Simulation summary

[rVV10] WO2 [Fm-3m], (110) facet, 8.6 Å thick (remark: doubtful: it includes the strain energy of another functional's geometry): γ_surf = 1.42 J/m²
[DFT (PBEsol)] Y2RuCo, (110) film, about 7 Å thick, with Pt for the outermost Co: average DOS within approximately ±0.2 eV of the Fermi level = 0.793 states/eV per atom, largest single-site spin moment (m_max) = 0.629 Bohr magnetons
[DFT (r2SCAN)] Sn2Se3 [Pnma], (010) facet, 8.0 Å thick (remark: doubtful: the cells may differ in a second way, such as a distortion that only some of them made, so their differences needn't come from the stated change): VBM depth below vacuum = 5.80 eV
[HISS+SOC] Ni2Ga2Al [P-3m1]: calculated energy gap = 0.00 eV
[DFT (r2SCAN)] CsNaPH [P3m1], (11-20) surface, 5.1 Å film: electron affinity χ = 1.23 eV
[r²SCAN+rVV10] Lu3TaO7 [C222_1], point defect Pb(Lu) (7-fold site), 1 of 12 replaced: substitutional energy = 7.77 eV
[BEEF-vdW] Sc4Os7Ge6 [Im-3m], neutral point defect V(Os) (6-fold site), calculated in a cell of 34 atoms: average DOS within approximately ±0.4 eV of the Fermi level = 0.688 states/eV per atom
[DFT (PBEsol)] Sc5ZrN6 [C2/m], point defect C(N) (site 2 of 2), 1 of 18 replaced: substitutional energy = 3.03 eV
[DFT (r2SCAN)] Y4SeS2 [R-3m], (11-20) facet, 3.8 Å thick: γ_surf = 1.10 J/m²
[vdW-DF-cx] NbNiSi [Pnma], (001) facet, 3.5 Å thick (remark: doubtful): workfunction = 3.98 eV
[hybrid DFT (HSE06)] Sr2HgPBi [P2_1/m], neutral point defect P(Hg), calculated in a cell of 30 atoms: calculated E_LUMO − E_HOMO = 0.000 eV
[SevenNet-0 (machine-learned potential)] Ba2ZrTiO6 [Fm-3m], neutral Ti interstitial, 30-atom cell, from the pure elements: defect formation energy = 3.94 eV
[r²SCAN+rVV10] Fe2O3 [R-3c]: average DOS within approximately ±0.4 eV of the Fermi level = 0.177 states/eV per atom, spin polarization near E_F = -23.32 %, largest single-site spin moment (m_max) = 4.071 Bohr magnetons; vs experimental value: ordered moment 5 μB (α, corundum, for Fe)
[DFT (r2SCAN)] MnPd4Cu3 [P4/mmm] (remark: not the ground state): cell parameter a = 4.257 angstrom, c lattice constant = 6.016 angstrom
[DFT (r2SCAN)] hexagonal ZrO, point defect Ag(Zr) (6-fold site), 1 of 18 replaced: substitutional energy = 4.92 eV
[DFT (PBEsol)] Ba2AgGa3 [Fmmm], point defect K(Ba) (next to 2 Ag and 10 Ga), 1 of 8 replaced: average DOS within approximately ±0.4 eV of the Fermi level = 0.721 states/eV per atom